First-principles data

r²SCAN predicts that Nb 3d in A15 Nb3Ir (reference: niobium, in space group 229) has a Fermi-referenced E_B of 203.06 eV, a BE shift of 0.76 eV, an initial-state core-level shift of 0.68 eV and a final-state contribution to the core-level shift of 0.08 eV.
r²SCAN predicts that Au 4f in La6Au2Al (#71) (reference: gold, in space group 225) has a Fermi-referenced E_B of 84.82 eV, a BE shift of 0.82 eV, an initial-state core-level shift of 0.98 eV and a final-state contribution to the core-level shift of -0.16 eV.
r²SCAN gives the Ti 2p core level of TiMoN2 (P4/mmm) (reference: titanium, in space group 194) a Fermi-referenced E_B of 454.81 eV, a BE shift of 1.01 eV, an initial-state core-level shift of 1.26 eV and a final-state contribution to the core-level shift of -0.25 eV.
r²SCAN predicts that Ti 2p in Ti3TaN4 (#221) (reference: titanium, in space group 194) has a Fermi-referenced E_B of 454.71 eV, a BE shift of 0.91 eV, an initial-state core-level shift of 1.11 eV and a final-state contribution to the core-level shift of -0.20 eV.
r²SCAN gives Bi 4f in Gd2BiO2 (#139) (reference: bismuth, in space group 166) a Fermi-referenced E_B of 155.96 eV, a BE shift of -1.04 eV, an initial-state core-level shift of -0.68 eV and a final-state contribution to the core-level shift of -0.36 eV.
r²SCAN predicts that P 2p in BaNi2P2 (#139) (reference: CoP, in space group 62) has a Fermi-referenced E_B of 128.26 eV, a BE shift of -1.24 eV, an initial-state core-level shift of -1.17 eV and a final-state contribution to the core-level shift of -0.07 eV.
HSE gives the Y 3d5/2 core level of CrB-type YSi (Cmcm) a Fermi-referenced E_B of 154.69 eV.
HSE gives the Zr 3d5/2 core level of Zr3Zn3N (Fd-3m) a Fermi-referenced E_B of 177.90 eV.
HSE predicts that Ce 3d5/2 in Ce3Tl (#221) has a Fermi-referenced E_B of 872.54 eV.
HSE gives Zr 3d5/2 in rock-salt zirconium monocarbide (#225) (remark: The crystal has few states at the Fermi level, so the lifted electron may raise that level in the supercell, and the energy with it. In r2SCAN such crystals' lines lay up to 0.8 eV above those with the electron taken out) a Fermi-referenced E_B of 177.95 eV.
r²SCAN gives Pt 4f in Fe2P-type Pt2Ge (#189) (reference: platinum, in space group 225) a Fermi-referenced E_B of 71.66 eV, a BE shift of 0.59 eV, an initial-state core-level shift of -0.10 eV and a final-state contribution to the core-level shift of 0.69 eV.
HSE predicts that Se 3d5/2 in sudovikovite (platinum(IV) selenide) has a Fermi-referenced E_B of 54.05 eV.